Compound, Symmetry, Case, Theory, Remark, Formation enthalpy [eV]
MoNb₂ZrS₈, P3m1, "neutral Mo antisite on the S site (site 4 of 8), pure-element reservoirs, 36-atom supercell", r2SCAN+rVV10, doubtful: a label or description may not fit the structure that was computed, 3.71